Relaxed structures from a DFT study of the Sb vacancy at the Sb core of the 30° Shockley partial in AlSb (F-43m)

They can include metastable forms and reference structures, such as a clean host or a free molecule. Learned potentials proposed many of the starting structures, and made any amorphous part.

The defect in the dipole's cell (Al288Sb287, charge -1), relaxed in r2SCAN:
575
Lattice="23.3494 -21.4254 1.0394 22.1577 21.4254 -0.9375 0 0 17.4789" pbc="T T T"
Sb 13.617 10.238 -0.417
Al 16.157 11.124 -0.275
Al 31.286 11.131 -0.321
Sb 18.703 6.65 -0.231
Sb 26.302 6.66 -0.183
Al 21.235 7.541 -0.188
Al 28.818 7.546 -0.238
Sb 21.225 10.221 -0.197
Sb 28.783 10.218 -0.237
Al 23.751 11.115 -0.186
Sb 16.189 13.808 -0.241
Al 18.729 14.695 -0.159
Al 26.286 14.692 -0.17
Al 26.372 3.987 -0.126
Sb 23.765 13.793 -0.143
Sb 18.803 17.373 -0.063
Sb 26.331 17.367 -0.081
Al 21.345 18.28 -0.034
Sb 13.665 -0.56 0.059
Al 29.266 -3.123 0.245
Sb 34.468 -3.911 0.41
Al 14.081 -3.169 0.378
Al 11.647 -6.848 0.514
Al 34.448 -6.617 0.515
Sb 11.647 -4.213 0.556
Sb 9.117 -7.643 0.663
Al 6.682 -3.134 0.807
Al 37.031 -3.067 0.907
Sb 6.84 -0.45 0.911
Al 4.36 0.466 1.014
Sb 44.919 -0.463 1.166
Al 42.417 0.447 1.233
Sb 4.65 3.128 1.312
Sb 37.202 -0.406 1.368
Al 7.23 3.971 1.382
Sb 7.264 6.66 1.477
Al 37.582 4.079 1.617
Sb 37.621 6.741 1.659
Al 9.822 7.501 1.655
Al 12.349 11.161 1.743
Sb 12.435 3.011 1.81
Sb 35.075 3.255 1.809
Sb 14.904 6.665 1.846
Al 32.583 7.613 1.808
Sb 32.564 10.272 1.839
Al 14.939 3.98 1.925
Sb 30.09 6.672 1.938
Al 17.437 7.554 1.943
Sb 17.43 10.235 1.924
Sb 20.035 3.097 2.037
Al 30.153 3.996 2
Sb 22.51 6.654 2.005
Al 25.033 7.542 2.001
Sb 25.007 10.217 1.995
Al 19.963 11.122 1.985
Al 27.525 11.105 1.958
Sb 19.985 13.802 2.028
Sb 27.519 13.775 2
Sb 32.742 -0.455 2.114
Sb 27.645 3.1 2.061
Al 22.565 3.978 2.062
Al 22.514 14.696 2.051
Sb 22.576 17.374 2.146
Al 25.104 18.283 2.124
Sb 17.558 -0.455 2.164
Sb 25.282 -0.465 2.201
Al 20.109 0.423 2.177
Al 27.796 0.427 2.17
Sb 10.399 -0.663 2.288
Sb 20.413 -18.297 2.397
Al 22.937 -17.395 2.357
Sb 23 -14.718 2.442
Al 25.531 -13.831 2.447
Al 22.984 -6.689 2.445
Sb 22.915 -4.017 2.366
Al 17.833 -3.116 2.392
Al 25.438 -3.135 2.37
Al 12.797 0.384 2.383
Al 17.974 -13.802 2.509
Sb 25.551 -11.152 2.479
Sb 17.974 -11.131 2.538
Al 28.086 -10.269 2.521
Al 20.492 -10.247 2.485
Sb 20.463 -7.574 2.465
Sb 28.074 -7.589 2.493
Sb 15.354 -4.055 2.541
Sb 30.564 -4.016 2.471
Al 33.091 -3.079 2.526
Al 15.41 -6.717 2.569
Al 30.608 -6.695 2.571
Al 35.058 0.715 2.617
Sb 33.18 -11.213 2.665
Al 12.928 -10.285 2.679
Sb 12.905 -7.622 2.717
Sb 35.72 -7.562 2.73
Al 10.398 -3.27 2.726
Al 7.87 -6.761 2.869
Sb 7.886 -4.104 2.949
Al 38.27 -6.705 2.973
Sb 38.332 -4.024 3.067
Al 8.136 0.44 3.109
Al 40.897 -3.145 3.169
Sb 3.14 -0.459 3.214
Al 0.635 0.451 3.288
Sb 41.163 -0.474 3.399
Al 38.664 0.4 3.504
Sb 8.497 3.076 3.586
Sb 38.809 3.103 3.752
Al 11.081 3.892 3.912
Sb 11.08 6.6 3.894
Al 36.366 7.611 3.864
Al 33.868 4.173 4.005
Sb 33.828 6.812 3.999
Al 13.61 7.545 4.006
Sb 13.615 10.243 3.956
Al 31.306 11.128 4.048
Sb 16.248 3.102 4.149
Sb 18.719 6.669 4.144
Al 28.826 7.557 4.128
Sb 28.794 10.228 4.131
Al 16.154 11.132 4.097
Sb 16.179 13.818 4.133
Sb 31.423 3.102 4.172
Al 18.776 3.992 4.215
Al 26.371 3.986 4.237
Sb 26.31 6.661 4.182
Al 21.248 7.552 4.185
Sb 21.229 10.229 4.173
Al 23.754 11.119 4.184
Sb 23.766 13.796 4.226
Al 18.721 14.698 4.216
Al 26.287 14.691 4.201
Al 31.514 0.406 4.321
Sb 23.856 3.099 4.255
Sb 18.783 17.376 4.319
Sb 26.339 17.369 4.288
Al 21.322 18.281 4.342
Sb 21.468 -0.456 4.357
Sb 29.012 -0.466 4.398
Al 16.42 0.435 4.427
Al 23.988 0.426 4.361
Sb 24.186 -18.294 4.534
Al 26.728 -17.396 4.541
Al 21.639 -3.124 4.539
Al 19.154 -17.397 4.598
Sb 26.796 -14.718 4.632
Al 21.736 -13.823 4.635
Sb 24.254 -7.582 4.639
Sb 19.129 -4.013 4.57
Sb 26.723 -4.027 4.579
Al 29.25 -3.129 4.62
Sb 13.929 -0.489 4.641
Sb 19.216 -14.715 4.679
Al 29.341 -13.841 4.692
Sb 29.368 -11.154 4.716
Sb 21.749 -11.145 4.668
Al 16.719 -10.258 4.742
Al 24.276 -10.259 4.66
Sb 16.691 -7.593 4.737
Al 19.198 -6.686 4.65
Al 26.785 -6.702 4.663
Al 14.101 -3.156 4.726
Sb 14.21 -11.159 4.833
Al 31.912 -10.27 4.824
Sb 31.922 -7.569 4.776
Sb 34.487 -3.908 4.774
Al 11.635 -6.722 4.912
Al 34.455 -6.616 4.879
Sb 9.132 -7.633 5.032
Sb 11.606 -4.046 4.954
Al 6.704 -3.163 5.169
Al 35.117 0.714 5.234
Al 37.073 -3.099 5.255
Sb 6.929 -0.481 5.315
Al 4.427 0.452 5.405
Sb 44.852 -0.461 5.555
Al 42.348 0.448 5.634
Sb 37.437 -0.472 5.716
Sb 4.641 3.127 5.684
Al 7.198 4.006 5.751
Sb 7.252 6.688 5.85
Al 37.609 4.082 5.957
Sb 37.63 6.745 6.03
Al 9.802 7.546 6.039
Sb 35.118 3.232 6.134
Al 12.348 11.175 6.114
Sb 12.398 3.042 6.191
Sb 14.898 6.66 6.22
Al 32.578 7.621 6.212
Sb 32.567 10.277 6.224
Al 14.943 3.972 6.303
Al 30.142 4 6.337
Sb 30.085 6.676 6.307
Al 17.436 7.554 6.314
Sb 17.428 10.235 6.292
Al 27.531 11.105 6.328
Sb 20.08 3.111 6.414
Sb 27.636 3.1 6.429
Al 22.597 3.995 6.436
Sb 22.528 6.668 6.375
Al 25.048 7.55 6.368
Sb 25.013 10.223 6.364
Al 19.963 11.12 6.355
Sb 19.985 13.798 6.395
Sb 27.52 13.775 6.372
Al 22.513 14.694 6.419
Sb 32.955 -0.394 6.466
Sb 22.572 17.371 6.508
Al 25.095 18.283 6.488
Sb 17.779 -0.46 6.571
Sb 25.243 -0.467 6.581
Al 20.266 0.442 6.561
Al 27.749 0.426 6.564
Al 22.923 -17.392 6.729
Sb 22.911 -4.016 6.741
Al 25.433 -3.135 6.743
Sb 20.396 -18.295 6.769
Sb 22.995 -14.715 6.811
Al 25.526 -13.821 6.817
Sb 25.552 -11.142 6.847
Sb 20.46 -7.571 6.843
Al 22.981 -6.69 6.819
Sb 30.588 -3.994 6.833
Al 17.882 -3.13 6.761
Al 12.669 0.431 6.825
Al 17.98 -13.798 6.882
Sb 17.975 -11.126 6.925
Al 28.088 -10.259 6.891
Al 20.493 -10.244 6.86
Sb 28.083 -7.577 6.861
Al 15.43 -6.715 6.931
Al 30.62 -6.679 6.934
Sb 15.389 -4.048 6.885
Al 33.121 -3.044 6.881
Sb 33.173 -11.181 7.04
Al 12.939 -10.304 7.028
Sb 12.934 -7.65 7.036
Sb 35.717 -7.551 7.103
Al 7.873 -6.771 7.238
Al 10.383 -3.287 7.226
Sb 7.871 -4.112 7.338
Al 38.265 -6.695 7.354
Sb 38.315 -4.013 7.465
Al 40.878 -3.132 7.554
Sb 3.12 -0.458 7.559
Al 0.63 0.457 7.632
Al 8.009 0.48 7.593
Sb 10.379 -0.666 7.82
Sb 41.08 -0.454 7.822
Al 38.568 0.474 7.963
Sb 8.468 3.114 7.953
Sb 38.794 3.15 8.137
Al 36.365 7.615 8.238
Al 11.065 3.93 8.299
Al 33.866 4.054 8.349
Sb 11.068 6.631 8.262
Sb 13.615 10.254 8.323
Sb 33.854 6.726 8.36
Al 13.607 7.558 8.376
Al 31.298 11.137 8.419
Sb 16.278 3.117 8.514
Sb 31.387 3.131 8.531
Sb 18.732 6.684 8.512
Al 28.825 7.551 8.502
Sb 21.234 10.237 8.544
Sb 28.793 10.223 8.502
Al 16.158 11.133 8.466
Sb 16.189 13.815 8.499
Al 31.594 0.466 8.609
Sb 23.87 3.103 8.634
Al 18.799 4.01 8.579
Al 26.383 3.993 8.613
Sb 26.31 6.665 8.556
Al 21.26 7.562 8.553
Al 23.759 11.122 8.554
Sb 23.763 13.798 8.597
Al 18.729 14.699 8.583
Al 26.282 14.688 8.57
Sb 29.081 -0.455 8.733
Sb 18.801 17.376 8.68
Sb 26.311 17.363 8.657
Al 21.342 18.283 8.714
Sb 21.495 -0.453 8.785
Al 24.001 0.43 8.766
Al 16.576 0.459 8.753
Sb 24.18 -18.29 8.9
Al 26.717 -17.389 8.91
Sb 26.733 -4.018 8.947
Al 21.642 -3.123 8.921
Sb 14.124 -0.478 8.881
Al 19.156 -17.394 8.978
Sb 26.79 -14.712 9
Al 21.74 -13.822 9.008
Sb 21.756 -11.143 9.039
Al 24.282 -10.256 9.033
Sb 24.262 -7.579 9.009
Al 19.193 -6.684 9.033
Al 26.793 -6.696 9.032
Sb 19.13 -4.012 8.965
Al 29.264 -3.123 8.982
Sb 19.219 -14.714 9.053
Al 29.332 -13.834 9.069
Sb 29.364 -11.148 9.09
Al 16.705 -10.238 9.122
Sb 16.674 -7.561 9.132
Sb 31.914 -7.559 9.149
Sb 34.468 -3.906 9.149
Al 14.148 -3.154 9.075
Sb 14.194 -11.141 9.216
Al 31.904 -10.255 9.201
Al 11.69 -6.862 9.26
Al 34.448 -6.611 9.253
Sb 11.721 -4.234 9.281
Sb 9.143 -7.635 9.397
Al 6.658 -3.151 9.536
Al 37.032 -3.064 9.646
Sb 6.721 -0.461 9.715
Al 4.273 0.481 9.802
Sb 44.919 -0.462 9.929
Al 42.417 0.446 9.983
Sb 37.204 -0.404 10.106
Sb 4.62 3.141 10.056
Al 7.191 4.006 10.137
Sb 7.245 6.689 10.227
Al 37.584 4.078 10.359
Sb 37.624 6.741 10.404
Al 9.796 7.553 10.416
Sb 12.439 3.086 10.519
Sb 35.075 3.257 10.549
Al 32.588 7.622 10.55
Al 12.348 11.175 10.484
Sb 14.915 6.69 10.581
Sb 32.572 10.285 10.583
Sb 10.483 -0.652 10.742
Al 14.966 4.009 10.66
Al 30.156 4.001 10.742
Sb 22.529 6.673 10.747
Sb 30.095 6.679 10.68
Al 17.449 7.572 10.681
Al 25.049 7.556 10.742
Sb 25.018 10.23 10.735
Sb 17.436 10.251 10.663
Al 19.969 11.132 10.726
Al 27.536 11.116 10.695
Sb 27.532 13.786 10.735
Sb 20.079 3.119 10.787
Sb 27.649 3.104 10.804
Al 22.598 3.999 10.806
Sb 19.989 13.81 10.77
Al 22.518 14.701 10.794
Sb 32.738 -0.452 10.852
Al 27.801 0.43 10.916
Sb 22.581 17.378 10.89
Al 25.109 18.285 10.873
Sb 25.288 -0.461 10.957
Sb 17.736 -0.437 10.997
Al 12.876 0.472 11.021
Al 20.235 0.451 10.965
Sb 20.411 -18.298 11.14
Al 22.932 -17.393 11.104
Sb 22.922 -4.015 11.116
Al 17.865 -3.105 11.146
Al 25.444 -3.132 11.115
Sb 23 -14.716 11.185
Al 25.53 -13.828 11.195
Sb 25.551 -11.15 11.222
Al 20.496 -10.246 11.229
Sb 20.468 -7.573 11.214
Sb 28.073 -7.587 11.235
Al 22.988 -6.688 11.189
Sb 30.563 -4.013 11.211
Al 17.976 -13.801 11.252
Sb 17.977 -11.129 11.288
Al 28.086 -10.267 11.269
Al 30.607 -6.692 11.312
Al 15.409 -6.648 11.327
Sb 15.35 -3.958 11.313
Al 33.09 -3.077 11.265
Sb 33.169 -11.175 11.411
Al 12.939 -10.275 11.43
Al 10.416 -3.259 11.385
Al 35.057 0.715 11.353
Sb 12.924 -7.609 11.475
Sb 35.72 -7.551 11.47
Al 7.886 -6.751 11.594
Al 38.271 -6.7 11.714
Sb 7.906 -4.092 11.664
Sb 38.332 -4.02 11.808
Al 8.211 0.447 11.772
Al 40.897 -3.144 11.913
Sb 3.139 -0.461 12.016
Sb 41.16 -0.474 12.145
Al 0.634 0.452 12.061
Al 38.662 0.399 12.246
Sb 8.533 3.085 12.286
Sb 38.809 3.101 12.494
Sb 11.081 6.624 12.619
Al 36.368 7.617 12.608
Al 11.12 3.915 12.673
Al 33.869 4.177 12.745
Sb 33.83 6.817 12.74
Al 13.61 7.558 12.742
Sb 13.617 10.255 12.693
Al 16.156 11.136 12.838
Al 31.315 11.155 12.787
Sb 16.269 3.132 12.875
Sb 31.425 3.105 12.913
Al 18.788 4.012 12.947
Sb 18.73 6.685 12.88
Sb 26.318 6.67 12.925
Al 21.257 7.565 12.924
Al 28.833 7.57 12.869
Sb 21.238 10.24 12.913
Sb 28.804 10.245 12.871
Al 23.763 11.129 12.924
Sb 16.181 13.822 12.874
Al 26.304 14.703 12.938
Sb 23.865 3.105 13.005
Al 26.378 3.994 12.982
Sb 23.781 13.807 12.966
Al 18.723 14.699 12.958
Sb 26.375 17.381 13.023
Sb 29.014 -0.464 13.144
Al 24.008 0.433 13.133
Al 31.516 0.408 13.064
Al 16.347 0.459 13.112
Sb 18.786 17.376 13.061
Al 21.326 18.28 13.087
Sb 21.496 -0.452 13.161
Sb 24.185 -18.292 13.281
Al 19.154 -17.399 13.341
Al 26.727 -17.397 13.299
Sb 19.13 -4.009 13.332
Sb 26.726 -4.026 13.323
Al 21.641 -3.123 13.29
Sb 19.218 -14.719 13.419
Sb 26.795 -14.719 13.382
Al 21.738 -13.824 13.378
Sb 21.753 -11.146 13.41
Al 24.279 -10.259 13.404
Sb 24.258 -7.583 13.382
Al 19.2 -6.68 13.399
Al 26.788 -6.701 13.407
Al 29.253 -3.127 13.363
Sb 13.799 -0.23 13.423
Al 29.341 -13.845 13.455
Sb 29.368 -11.156 13.467
Al 16.716 -10.237 13.481
Sb 16.686 -7.565 13.481
Sb 31.92 -7.563 13.522
Sb 34.485 -3.907 13.514
Al 14.071 -2.94 13.48
Sb 14.213 -11.151 13.582
Al 31.908 -10.262 13.58
Al 11.638 -6.653 13.639
Al 34.454 -6.615 13.621
Sb 11.613 -3.946 13.66
Sb 9.146 -7.597 13.768
Al 6.75 -3.147 13.9
Al 37.071 -3.1 13.996
Al 35.116 0.714 13.971
Sb 7.117 -0.482 14.06
Al 4.554 0.434 14.157
Sb 44.843 -0.463 14.311
Al 42.342 0.449 14.383
Sb 4.679 3.114 14.42
Sb 37.433 -0.473 14.456
Al 7.25 3.955 14.491
Sb 7.275 6.651 14.596
Al 37.609 4.082 14.697
Sb 12.397 2.812 14.807
Sb 37.631 6.744 14.77
Al 9.822 7.522 14.789
Sb 35.118 3.231 14.872
Sb 14.882 6.635 14.944
Al 12.349 11.169 14.856
Al 14.849 3.933 14.99
Sb 30.087 6.681 15.048
Al 17.419 7.536 15.047
Al 32.579 7.63 14.95
Sb 17.424 10.223 15.03
Sb 32.565 10.289 14.963
Al 30.144 4.005 15.078
Sb 22.523 6.666 15.115
Al 25.045 7.554 15.109
Sb 25.02 10.231 15.104
Al 19.959 11.115 15.094
Al 27.539 11.123 15.067
Sb 19.988 13.795 15.135
Sb 27.54 13.799 15.111
Sb 32.957 -0.395 15.206
Sb 20.058 3.109 15.155
Sb 27.639 3.103 15.173
Al 22.582 3.99 15.178
Al 22.518 14.693 15.158
Sb 22.589 17.37 15.246
Al 25.12 18.28 15.224
Sb 25.254 -0.466 15.342
Sb 17.654 -0.448 15.305
Al 20.175 0.438 15.314
Al 27.757 0.429 15.314
Sb 20.397 -18.296 15.512
Al 22.925 -17.394 15.475
Sb 22.913 -4.018 15.487
Al 17.834 -3.114 15.499
Al 25.434 -3.135 15.488
Sb 22.996 -14.716 15.555
Al 17.98 -13.798 15.617
Al 25.526 -13.823 15.564
Sb 25.553 -11.145 15.591
Al 28.089 -10.261 15.638
Al 20.494 -10.244 15.6
Sb 20.462 -7.572 15.585
Sb 28.084 -7.579 15.604
Al 22.983 -6.691 15.56
Sb 15.326 -3.989 15.619
Sb 30.59 -3.994 15.577
Al 33.122 -3.045 15.623
Sb 17.976 -11.127 15.654
Al 15.407 -6.664 15.659
Al 30.62 -6.679 15.681
Sb 33.177 -11.197 15.786
Al 12.931 -10.274 15.764
Sb 12.914 -7.609 15.77
Sb 35.716 -7.556 15.844
Al 10.418 -3.116 15.931
Al 7.896 -6.727 15.977
Al 38.264 -6.698 16.095
Sb 7.927 -4.054 16.085
Sb 38.313 -4.015 16.205
Al 40.876 -3.134 16.293
Sb 3.165 -0.461 16.275
Al 8.416 0.352 16.339
Al 0.663 0.455 16.361
Sb 41.069 -0.456 16.562
Al 38.561 0.474 16.704
Sb 8.544 3.047 16.69
Sb 38.793 3.149 16.876
Al 10.825 -0.71 17.036
Al 11.145 3.802 16.961
Sb 11.105 6.544 16.982
Al 36.362 7.618 16.971
Al 33.867 4.053 17.087
Sb 33.853 6.725 17.096
Al 13.61 7.537 17.107
Sb 16.186 3.088 17.221
Sb 31.389 3.13 17.27
Al 18.732 3.966 17.31
Al 16.222 0.412 17.395
Al 31.601 0.467 17.35
Sb 23.855 3.097 17.374
Sb 21.448 -0.458 17.515
Sb 29.09 -0.456 17.476
Al 23.966 0.426 17.505
Sb 24.199 -18.293 17.638
Al 26.744 -17.403 17.645
Al 19.154 -17.393 17.717
Sb 26.801 -14.723 17.737
Al 21.738 -13.822 17.748
Sb 24.263 -7.58 17.749
Sb 19.107 -4.009 17.691
Sb 26.736 -4.02 17.687
Al 21.622 -3.127 17.654
Sb 19.217 -14.714 17.789
Al 29.348 -13.854 17.804
Sb 29.37 -11.164 17.829
Sb 21.755 -11.145 17.778
Al 24.281 -10.257 17.772
Al 16.703 -10.242 17.845
Sb 16.667 -7.569 17.838
Al 19.183 -6.682 17.766
Al 26.793 -6.696 17.772
Sb 14.189 -11.136 17.944
Al 31.909 -10.269 17.944
Sb 31.916 -7.57 17.891
